ordered Si0.5Ge0.5 (space group P-3m1, no. 164)
functional: GFN1-xTB (tight binding)
electron effective mass m*: 0.34 m_0

YPbPS (space group P4/mmm, no. 123)
functional: rVV10
average DOS within approximately ±0.2 eV of the Fermi level: 0.055 states/eV per atom

GaAlO3 (space group Cm, no. 8), -2% uniaxial strain along [001]
functional: DFT (PBEsol)
largest Ga–ligand distance in the first coordination shell: 2.044 Å
average lateral strain: 0.652 %

Sc2Ti2O7 (space group C2/m, no. 12), +1.5% uniaxial strain along [100], other dimensions held
functional: DFT (PBEsol)
electron effective mass m*: 2.73 m_0

ordered Ta0.5Nb0.5P (space group Imm2, no. 44), +1.2% biaxial strain in the (010) plane
functional: DFT (PBE)
E_strained − E_unstrained: 4.251 meV per atom
average in-plane stress (tensile positive): 3.680 GPa

LaYAl2O6 (space group R32, no. 155), +2.4% biaxial strain in the (0001) plane, other dimensions held
functional: DFT (PBEsol)
electron effective mass m*: 1.48 m_0

AgCu2Al3O6 (space group C2/m, no. 12), -1.5% biaxial strain in the (001) plane
functional: DFT (PBEsol)
average volume per atom: 10 Å^3/atom

CoNiAl (space group P3m1, no. 156), -2.25% biaxial strain in the (10-10) plane, other dimensions held
functional: DFT (PBEsol)
average nearest-neighbor distance: 2.399 Å
shortest Co–neighbor distance in the first coordination shell: 2.394 Å
largest Co–ligand distance in the first coordination shell: 2.585 Å

ordered Sn0.25Ge0.25Si0.5O2 (space group P2/m, no. 10), +1% uniaxial strain along [010]
functional: HSE06@PBE
computed direct band gap: 3.940 eV

wurtzite AlN (space group P63mc), +2.4% biaxial strain in the (0001) plane
functional: DFT (PBEsol)
frequency of the lowest Γ-point optical mode (negative values denote imaginary frequencies): 244.1 cm⁻¹
one-third of the trace of the high-frequency dielectric tensor: 4.644
measured: unstrained AlN (P63mc): electronic permittivity = 4.6

Y2ScGaO6 (space group R3)
functional: r2SCAN meta-GGA
average volume per atom: 13 Å^3/atom

HfTe2, atomically thin sheet
functional: DFT (PBE)
average DOS within approximately ±0.2 eV of the Fermi level: 0.238 states/eV per atom
average in-plane Young's modulus of the sheet: 43.61 N/m